First-principles data

When the S–vacancy pair in diamond cubic Si (charge +1, spin 1/2, about Cs symmetry, nucleus: Si with 4 Si at 2.35 to 2.36 Å, 5.92 Å from the atom with the most spin, mean of 2 alike) is calculated with DD-PBE0 on HSE06 geometries (remark: the isotropic part lacks core polarization), the isotropic ²⁹Si hyperfine coupling a is -11.1 MHz and the axial ²⁹Si hyperfine coupling b (A∥ = a + 2b) is -2.05 MHz.